Computed values

Zn3Sb2 (C2/m) (+2.4% biaxial strain in the (010) plane) was studied in r2SCAN, where its strain energy Es equals 7.263 meV/atom and its half-trace of the in-plane stress tensor (compression negative) equals 1.980 GPa.
Ag2 Ba1 O3 Se1 Si1 (Cmm2) (biaxially strained by +1% in the (100) plane) was studied in r2SCAN, where its strain energy Es equals 0.955 meV/atom and its half-trace of the in-plane stress tensor (compression negative) equals 0.844 GPa.
Within MACE-MPA-0 (machine-learned potential), Sc3Ti5N8 (R-3m) (+2% uniaxial strain along [1-100]) is found to have a strain energy Es of 4.911 meV/atom and an applied uniaxial stress (σ > 0 for tension) of 7.583 GPa.
Co1 Ni3 (P6_3/mmc) (+2.4% (0001) biaxial strain, out-of-plane dimension fixed) was studied in EAM (force field), where its strain energy Es equals 15.98 meV/atom and its half-trace of the in-plane stress tensor (compression negative) equals 8.959 GPa.
C1 N1 Nb1 Zr1 (Pmma) (biaxially strained by +0.5% in the (001) plane) was studied in SevenNet-0 (machine-learned potential), where its strain energy Es equals 0.802 meV/atom and its half-trace of the in-plane stress tensor (compression negative) equals 2.164 GPa.
Mn1 Pd3 Zn4 (P4/mmm) (+2% (001) biaxial strain, out-of-plane dimension fixed) was studied in MACE-MPA-0 (machine-learned potential), where its strain energy Es equals 7.877 meV/atom and its half-trace of the in-plane stress tensor (compression negative) equals 4.193 GPa.
Au (Fm-3m) (+1.5% biaxial strain in the (111) plane) was studied in rSCAN (remark: doubtful), where its strain energy Es equals 1.541 meV/atom.
Mn3WO6 (R-3) (-1.5% uniaxial strain along [11-20]) was studied in PET-OMat-S (machine-learned potential) (remark: not the ground state), where its strain energy Es equals 1.092 meV/atom and its applied uniaxial stress (σ > 0 for tension) equals -1.828 GPa.